Simulation summary

Task: estimate the PET-OMAD-S (machine-learned potential) result for SrNa2GeS4 (space group I-42m, #121).
Answer: highest zone-center phonon frequency of the computed cell 367.7 1/cm